We ran PBEsol on the band of the bend of OH bonded to Si (mixed with the Si-O stretch of OH bonded to Si; motion of the slab's own bonds; the lower in wavenumber of 2 such; one mode per cell) at the reacting site after the step O-H* + Hf(MeCp)2Me(OMe) → O-Hf(MeCp)Me(OMe)* + MeCpH on α-cristobalite SiO₂(101) surface with 4.9 single silanol groups per nm² (simulation cell of 1.6 nm²) (remark: not checked against measurements; the product may have lower forms; rough, from few k-points) and found that its I_IR per cell (in-plane, x + y) is 110 km/mol.
We ran rev-vdW-DF2 on the band of the scissor of AsH2 bonded to Si (one mode per cell) at the reacting site after the step AsH3(g) → AsH2* + H* (at neighbouring atoms of two dimers in one row (bare Si and bare Ge)) on clean Si(001)-2×1 (2.4 nm² cell) (remark: not checked against measurements; the product may have lower forms) and found that its IR intensity per cell with the field normal to the surface is 0.3 km/mol.